Simulation summary

B3LYP-D4/C-PCM run on the first transition state in the aqueous cleavage of the In-O bond of In(OH)2(H2O)-OGa(OH)2(H2O) (a cluster model of an oxide of In, Ga, Zn or Sn, such as IGZO or ITO) by F⁻, 3 further explicit waters, etchant at 1 mol/L, a path on which the metal first binds the new group; at this point: In-F forms finished: length of the In–O bond to the leaving group = 2.158 Å, length of the forming In–F bond = 2.850 Å, angle θ between the incipient bond and the bond to the leaving group (LG) = 60 degrees
B3LYP-D4/C-PCM run on intermediate for In-O bond breaking in aqueous HCl etching of In₂O₃ (cluster model InCl₂(H₂O)-OIn(OH)₂(H₂O)), 3 further explicit waters, etchant at 1 mol/L, its parts already together, a path on which the metal first binds the new group; at this point: with the bond whole and a new group other than water on the metal finished: length of the In–O bond to the leaving group = 2.186 Å